Calculated properties

1. AcAt3, (0001)-oriented film, thickness ≈ 12 Å: HSE06 theoretical smallest direct gap 3.197 eV
2. Al5P2As2Sb in R3m, #160: HSE06 theoretical smallest direct gap 1.462 eV, hole mass (harmonic mean over directions) 0.288 m_e